First-principles data

crystal	space group	case	lab value	method	remark	result
ordered HfSn₀.₅Ge₀.₅O₄	Cmmm, no. 65	+1.5% biaxial strain in (010), no Poisson relaxation	-	PET-MAD-S 1.6 (machine-learned potential)	-	elastic strain energy 10.11 meV atom⁻¹; mean in-plane stress σ∥ (positive = tensile) 8.970 GPa
CrO₆W	P4/mmm, no. 123	under biaxial strain of -3% in the (001) plane	-	DFT-PBE	-	elastic strain energy 45.91 meV atom⁻¹; mean in-plane stress σ∥ (positive = tensile) -20.44 GPa
ordered CsCuCl₁.₅Br₁.₅	Cm, no. 8	-	-	SevenNet-0+D3(BJ) (machine-learned potential)	-	enthalpy of formation -1.2 eV/atom
ordered Rb₀.₅K₀.₅BiO₂	C2, no. 5	-	-	SevenNet-0+D3(BJ) (machine-learned potential)	without LO-TO splitting	maximum zone-center phonon frequency (no LO-TO splitting) 520 1/cm
Ge₃N₄ (germanium(IV) nitride)	I4̄3d, no. 220	pressure: 15 GPa	-	HSE06@PBE	-	calculated energy band gap 4.2 eV
Ge₂S₅SbSc	P3m1, no. 156	-	-	DFT (LDA)	-	hole effective mass (harmonic mean over directions) 0.540 m_0
α-cristobalite silicon dioxide	P4₁2₁2, no. 92	under biaxial strain of +1% in the (110) plane	-	DFT (LDA)	-	hole effective mass (harmonic mean over directions) 1.843 m_0
rock-salt BaS	Fm-3m	at 2 GPa	BaS (Fm-3m) at ambient pressure: band gap = 3.78 eV	PBE+SOC	-	calculated energy band gap 2.1 eV
Mg₂Ni	Fm3̄m, no. 225	-	Mg2Ni (P6222): formation enthalpy = -51.9 kJ/mol	LAK	doubtful: it includes the strain energy of another functional's geometry	enthalpy of formation 0.2 eV/atom
WMoS4	R3m	+1% uniaxial strain along [11-20]	-	PBE+D3(BJ)	-	lattice parameter a 3.157 Å; unit-cell parameter c 36.00 Å; crystal density 6.502 g/cc; average nearest-neighbor distance 2.400 Å; shortest S–neighbor distance in the first coordination shell 2.396 Å; longest center-to-vertex distance in the S coordination polyhedron 2.413 Å
CoH₃Pb	Cmcm, no. 63	under biaxial strain of -1.2% in the (010) plane	-	r2SCAN+rVV10	-	N(E) within ~0.2 eV of EF 0.423 states/eV per atom; elastic strain energy 1.377 meV atom⁻¹; mean in-plane stress σ∥ (positive = tensile) -1.812 GPa
LiOH	P4/nmm	-	a = 3.55, c = 4.33 Å (PH4I type (B10)), density = 1.46 g/cm³ (tetragonal, 298 K)	PBE+D3(BJ)	-	lattice parameter a 3.507 Å; crystal density 1.592 g/cc; average nearest-neighbor distance 1.295 Å; shortest O–neighbor distance in the first coordination shell 0.970 Å; longest center-to-vertex distance in the O coordination polyhedron 0.970 Å